Calculated properties

Mg₂YAsO₆ (space group R3), R3-type order, 23% pairs of dissimilar atoms by GGA-PBEsol → ΔE relative to the R3 ordered structure (100% unlike pairs) 0.853 meV per atom